Calculated properties

When UMnSr₂O₆ in P2₁/c, No. 14 (at 600 K) is calculated with r²SCAN+U, the cubic anharmonic force as a percentage of the harmonic force at classical thermal displacements is 21, the percent 4-phonon contribution to τ⁻¹ of heat-carrying phonons is 14 and the Wigner coherence term as a percentage of total κ_L is 32.

We ran r²SCAN on MgBeSe2 in Cm (at 300 K) and found that its cubic anharmonic force as a percentage of the harmonic force at classical thermal displacements is 19, its percent 4-phonon contribution to τ⁻¹ of heat-carrying phonons is 8 and its Wigner coherence term as a percentage of total κ_L is 0.00.

We ran r²SCAN+rVV10 on CrSeS in P6₃mc, No. 186 (at 300 K) and found that its cubic anharmonic force as a percentage of the harmonic force at classical thermal displacements is 16, its percent 4-phonon contribution to τ⁻¹ of heat-carrying phonons is 4 and its Wigner coherence term as a percentage of total κ_L is 0.00.

When Ga₂MgTeO₆ in C2/c, No. 15 (at 600 K) is calculated with r²SCAN, the cubic anharmonic force as a percentage of the harmonic force at classical thermal displacements is 22, the percent 4-phonon contribution to τ⁻¹ of heat-carrying phonons is 9 and the Wigner coherence term as a percentage of total κ_L is 16.

We ran r²SCAN+rVV10 on Sr₄As₂Te in Fd3̄m, No. 227 (at 300 K) and found that its cubic anharmonic force as a percentage of the harmonic force at classical thermal displacements is 22, its percent 4-phonon contribution to τ⁻¹ of heat-carrying phonons is 6 and its Wigner coherence term as a percentage of total κ_L is 8.

We ran r²SCAN on TaHfScO₆ in P4₂nm, No. 102 (at 300 K) and found that its cubic anharmonic force as a percentage of the harmonic force at classical thermal displacements is 14, its percent 4-phonon contribution to τ⁻¹ of heat-carrying phonons is 6 and its Wigner coherence term as a percentage of total κ_L is 5.

We ran r²SCAN+U on Fe₁₄O₁₅ in P1̄, No. 2 (at 300 K) and found that its cubic anharmonic force as a percentage of the harmonic force at classical thermal displacements is 19 and its percent 4-phonon contribution to τ⁻¹ of heat-carrying phonons is 5.

We ran r²SCAN on Pd₃Rb₂S₄ in Fddd, No. 70 (at 300 K) and found that its cubic anharmonic force as a percentage of the harmonic force at classical thermal displacements is 21, its percent 4-phonon contribution to τ⁻¹ of heat-carrying phonons is 18 and its Wigner coherence term as a percentage of total κ_L is 6.

We ran r²SCAN on praseodymium stannate pyrochlore (at 600 K) and found that its cubic anharmonic force as a percentage of the harmonic force at classical thermal displacements is 20, its percent 4-phonon contribution to τ⁻¹ of heat-carrying phonons is 14 and its Wigner coherence term as a percentage of total κ_L is 18.

When Cs2RbV3F12 in P-1 (at 300 K) is calculated with r²SCAN+U, the cubic anharmonic force as a percentage of the harmonic force at classical thermal displacements is 21, the percent 4-phonon contribution to τ⁻¹ of heat-carrying phonons is 24 and the Wigner coherence term as a percentage of total κ_L is 43.

When GeVO₄ in Cmmm, No. 65 (at 600 K) is calculated with r²SCAN+U, the cubic anharmonic force as a percentage of the harmonic force at classical thermal displacements is 17, the percent 4-phonon contribution to τ⁻¹ of heat-carrying phonons is 8 and the Wigner coherence term as a percentage of total κ_L is 5.

When 1T-HfTe2 in P-3m1 (at 300 K) is calculated with r²SCAN+rVV10, the cubic anharmonic force as a percentage of the harmonic force at classical thermal displacements is 18, the percent 4-phonon contribution to τ⁻¹ of heat-carrying phonons is 6 and the Wigner coherence term as a percentage of total κ_L is 1.

When TmSO₅H in P2₁/c, No. 14 (at 300 K) is calculated with r²SCAN, the cubic anharmonic force as a percentage of the harmonic force at classical thermal displacements is 13, the percent 4-phonon contribution to τ⁻¹ of heat-carrying phonons is 13 and the Wigner coherence term as a percentage of total κ_L is 22.

We ran r²SCAN on YNbRh2Bi2 in Pmn21 (at 600 K) and found that its cubic anharmonic force as a percentage of the harmonic force at classical thermal displacements is 21, its percent 4-phonon contribution to τ⁻¹ of heat-carrying phonons is 7 and its Wigner coherence term as a percentage of total κ_L is 5.

We ran r²SCAN+rVV10 on InGeSe in R3̄m, No. 166 (at 600 K) and found that its cubic anharmonic force as a percentage of the harmonic force at classical thermal displacements is 24, its percent 4-phonon contribution to τ⁻¹ of heat-carrying phonons is 21 and its Wigner coherence term as a percentage of total κ_L is 1.

When scheelite-type NaIO4 in I41/a (at 300 K) is calculated with r²SCAN, the cubic anharmonic force as a percentage of the harmonic force at classical thermal displacements is 17, the percent 4-phonon contribution to τ⁻¹ of heat-carrying phonons is 12 and the Wigner coherence term as a percentage of total κ_L is 21.

When FeMnSbO₆ in P4₂nm, No. 102 (at 600 K) is calculated with r²SCAN+U, the cubic anharmonic force as a percentage of the harmonic force at classical thermal displacements is 18, the percent 4-phonon contribution to τ⁻¹ of heat-carrying phonons is 6 and the Wigner coherence term as a percentage of total κ_L is 6.

We ran r²SCAN+rVV10 on BaTlAsS₄ in P2₁/m, No. 11 (at 300 K) and found that its cubic anharmonic force as a percentage of the harmonic force at classical thermal displacements is 19, its percent 4-phonon contribution to τ⁻¹ of heat-carrying phonons is 23 and its Wigner coherence term as a percentage of total κ_L is 23.

We ran r²SCAN on AlCu₂BS₄ in I4̄, No. 82 (at 600 K) and found that its cubic anharmonic force as a percentage of the harmonic force at classical thermal displacements is 24, its percent 4-phonon contribution to τ⁻¹ of heat-carrying phonons is 18 and its Wigner coherence term as a percentage of total κ_L is 8.

When GaMnGd₃S₇ in P6₃, No. 173 (at 600 K) is calculated with r²SCAN, the cubic anharmonic force as a percentage of the harmonic force at classical thermal displacements is 25, the percent 4-phonon contribution to τ⁻¹ of heat-carrying phonons is 9 and the Wigner coherence term as a percentage of total κ_L is 26.

We ran r²SCAN on Co2MnGe in Fm-3m (at 300 K) and found that its cubic anharmonic force as a percentage of the harmonic force at classical thermal displacements is 14, its percent 4-phonon contribution to τ⁻¹ of heat-carrying phonons is 13 and its Wigner coherence term as a percentage of total κ_L is 1.

We ran r²SCAN+rVV10 on SnNa₈Sb₄ in Fd3̄m, No. 227 (at 300 K) and found that its cubic anharmonic force as a percentage of the harmonic force at classical thermal displacements is 25, its percent 4-phonon contribution to τ⁻¹ of heat-carrying phonons is 10 and its Wigner coherence term as a percentage of total κ_L is 22.

When ordered Hg₀.₂₅Zn₀.₇₅S in Pmn2₁, No. 31 (at 300 K) is calculated with r²SCAN, the cubic anharmonic force as a percentage of the harmonic force at classical thermal displacements is 22, the percent 4-phonon contribution to τ⁻¹ of heat-carrying phonons is 20 and the Wigner coherence term as a percentage of total κ_L is 3.

We ran r²SCAN on MoYB₄ in Pbam, No. 55 (at 600 K) and found that its cubic anharmonic force as a percentage of the harmonic force at classical thermal displacements is 16, its percent 4-phonon contribution to τ⁻¹ of heat-carrying phonons is 3 and its Wigner coherence term as a percentage of total κ_L is 3.

When YHfSbO6 in P-31c (at 600 K) is calculated with r²SCAN, the cubic anharmonic force as a percentage of the harmonic force at classical thermal displacements is 20, the percent 4-phonon contribution to τ⁻¹ of heat-carrying phonons is 6 and the Wigner coherence term as a percentage of total κ_L is 11.

When Sr₃InB₃O₉ in R3̄, No. 148 (at 600 K) is calculated with r²SCAN, the cubic anharmonic force as a percentage of the harmonic force at classical thermal displacements is 19, the percent 4-phonon contribution to τ⁻¹ of heat-carrying phonons is 21 and the Wigner coherence term as a percentage of total κ_L is 48.

When AgYTeSe in Cmm2, No. 35 (at 300 K) is calculated with r²SCAN+rVV10, the cubic anharmonic force as a percentage of the harmonic force at classical thermal displacements is 24, the percent 4-phonon contribution to τ⁻¹ of heat-carrying phonons is 18 and the Wigner coherence term as a percentage of total κ_L is 22.

We ran r²SCAN on L12 InPt₃ in Pm3̄m, No. 221 (at 600 K) and found that its cubic anharmonic force as a percentage of the harmonic force at classical thermal displacements is 24, its percent 4-phonon contribution to τ⁻¹ of heat-carrying phonons is 15 and its Wigner coherence term as a percentage of total κ_L is 9.

When VAl₂MgO₆ in P1, No. 1 (at 300 K) is calculated with r²SCAN+U, the cubic anharmonic force as a percentage of the harmonic force at classical thermal displacements is 13, the percent 4-phonon contribution to τ⁻¹ of heat-carrying phonons is 5 and the Wigner coherence term as a percentage of total κ_L is 4.

We ran r²SCAN on IrInO₄ in P2₁/c, No. 14 (at 300 K) and found that its cubic anharmonic force as a percentage of the harmonic force at classical thermal displacements is 14, its percent 4-phonon contribution to τ⁻¹ of heat-carrying phonons is 5 and its Wigner coherence term as a percentage of total κ_L is 1.

We ran r²SCAN on Sn₂Ca₃O₇ in Cmc2₁, No. 36 (at 600 K) and found that its cubic anharmonic force as a percentage of the harmonic force at classical thermal displacements is 22, its percent 4-phonon contribution to τ⁻¹ of heat-carrying phonons is 15 and its Wigner coherence term as a percentage of total κ_L is 32.

When Cu₂Ba₃Rb₂Sb₂S₁₀ in C2/m, No. 12 (at 300 K) is calculated with r²SCAN+rVV10, the cubic anharmonic force as a percentage of the harmonic force at classical thermal displacements is 23, the percent 4-phonon contribution to τ⁻¹ of heat-carrying phonons is 21 and the Wigner coherence term as a percentage of total κ_L is 31.